When ScGeTe₃ in R3̄ is calculated with r²SCAN, the density-of-states mass of the holes is 1.56 mₑ, the holes' distance to the next band at their edge is 0.00 eV, the holes' least distance to the next band, among the states near their edge is 0.00 eV and the complexity factor of the electrons is 9.0. We ran r²SCAN on ordered BSe₀.₂₅S₀.₇₅ in P3m1 and found that its density-of-states mass of the holes is 1.24 mₑ, its holes' distance to the next band at their edge is 0.46 eV, its holes' least distance to the next band, among the states near their edge is 0.40 eV and its limited density-of-states mass of the electrons is 1.15 mₑ. When LiSrSb in P6̄2m is calculated with r²SCAN, the density-of-states mass of the holes is 0.389 mₑ and the holes' distance to the next band at their edge is 0.13 eV. When InSCl in R3m is calculated with r²SCAN, the density-of-states mass of the holes is 4.93 mₑ, the holes' distance to the next band at their edge is 0.00 eV and the holes' least distance to the next band, among the states near their edge is 0.00 eV. We ran GGA-PBE on KCuZrS₃ in Cmcm and found that its density-of-states mass of the holes is 1.334 mₑ and its holes' distance to the next band at their edge is 0.32 eV.